First-principles data

We ran HSE06 on the O_N-V_Ga complex in GaN (charge -1, spin 1/2, about C1 symmetry, nucleus: Ga with 4 N at 1.92 to 1.96 Å, 1.92 Å from the atom with the most spin) (remark: the isotropic part lacks core polarization) and found that its smallest-magnitude principal value of the ⁶⁹Ga hyperfine tensor is -99.3 MHz, its middle principal value of A(⁶⁹Ga) by magnitude is -102 MHz and its largest-magnitude principal value of the ⁶⁹Ga hyperfine tensor is -102 MHz.